Simulation summary

## Y₂Pd₅Ag (No. 139)
r2SCAN results
hyperbolic bandwidth: 0.00 eV
average interband ε₂ between 800 and 2500 nm: 5.9

## Mg₄Pt₂InGe (No. 187)
r2SCAN results
hyperbolic bandwidth: 0.27 eV
average interband ε₂ between 800 and 2500 nm: 21

## SrPdCu₂Ga₄ (No. 166)
r2SCAN results
hyperbolic bandwidth: 0.58 eV
average interband ε₂ between 800 and 2500 nm: 25

## SrMg₂Al (No. 63)
r2SCAN results
hyperbolic bandwidth: 0.00 eV
average interband ε₂ between 800 and 2500 nm: 27

## Sc₃Mg₂Ni₃ (No. 193)
r2SCAN results
hyperbolic bandwidth: 0.00 eV
average interband ε₂ between 800 and 2500 nm: 46

## Ba2CuZn3Ga4 (P-4m2)
r2SCAN results
hyperbolic bandwidth: 0.00 eV
average interband ε₂ between 800 and 2500 nm: 28

## Sr₂MgPd₄Sn₃ (No. 115)
r2SCAN results
hyperbolic bandwidth: 0.00 eV
average interband ε₂ between 800 and 2500 nm: 33

## Sr2PtIn6 (P-3m1)
r2SCAN results
hyperbolic bandwidth: 0.00 eV
average interband ε₂ between 800 and 2500 nm: 51

## Hf₂V₃Ru (No. 194)
r2SCAN results
hyperbolic bandwidth: 0.00 eV
average interband ε₂ between 800 and 2500 nm: 57

## Mg₄Pt (No. 55)
r2SCAN results
hyperbolic bandwidth: 0.00 eV
average interband ε₂ between 800 and 2500 nm: 31

## ScIrAl₂ (No. 63)
r2SCAN results
hyperbolic bandwidth: 0.00 eV
average interband ε₂ between 800 and 2500 nm: 32

## LaPd₃Pt₂ (No. 191)
r2SCAN results
hyperbolic bandwidth: 0.00 eV
average interband ε₂ between 800 and 2500 nm: 33

## Ba₃CaZn₄ (No. 123)
r2SCAN results
hyperbolic bandwidth: 0.00 eV
average interband ε₂ between 800 and 2500 nm: 28

## UFe₈Al₄ (No. 139)
r2SCAN results
hyperbolic bandwidth: 0.00 eV
average interband ε₂ between 800 and 2500 nm: 54

## Mg₂Rh₅B₄ (No. 69)
r2SCAN results
hyperbolic bandwidth: 0.00 eV
average interband ε₂ between 800 and 2500 nm: 26

## MgAl11 (P6/mmm)
r2SCAN results
hyperbolic bandwidth: 0.00 eV
average interband ε₂ between 800 and 2500 nm: 98